Calculated properties

Q: What does r2SCAN+rVV10 give for Pnma SrHfO3(001) on I-42d CuInSe2(110)?
A: The work of separation is 1.10 J/m², the shortest distance across is 1.96 Å and the interface dipole is -1.08 eV.

Q: What does r2SCAN+rVV10 give for trigonal magnesium iodide (0001) deposited on rhombohedral alumina (0001)?
A: The work of separation is 0.329 J/m², the shortest distance across is 2.90 Å and the interface dipole is -0.356 eV.

Task: estimate the r2SCAN+rVV10 result for I4/mmm K2HgO2(110) on P42/mnm TiO2(101), fit 2.
Answer: work of separation 1.11 J/m², shortest distance across 1.90 Å and interface dipole -2.45 eV

Task: estimate the r2SCAN+rVV10 result for Pmn21 AgCu2PS4(110) on 4H SiC(10-10).
Answer: work of separation 1.48 J/m², shortest distance across 1.92 Å and interface dipole -0.292 eV